hydroxylated α-cristobalite SiO2(101) with 4.9 single silanols per nm², reaction O-H* + Fe(acac)3 → O-Fe(acac)2* + Hacac (first ligand exchange), cell cross-section 1.63 nm² parallel to the surface | RPBE//r²SCAN+rVV10 (remark: not checked against measurements) | adsorption energy of the reactant before it reacts (negative values mean binding): 0.19 eV | net reaction energy including product desorption, from separated reactants to separated products: 0.05 eV | reaction energy ΔE, separated reactants → separated products, at the most favorable site found: 0.29 eV | pre-desorption reaction energy, from separated reactants to adsorbed products: 0.74 eV | desorption energy E_des (gaseous product): -0.69 eV